Sc2TiRh5B2 (P4/mbm): calculated and measured properties

Lattice constant a
- calculated, DFT-r2SCAN: 9.268 Å
- lab: 9.297 Å (298 K)

Lattice constant c
- calculated, DFT-r2SCAN: 3.117 Å
- lab: 3.089 Å (298 K)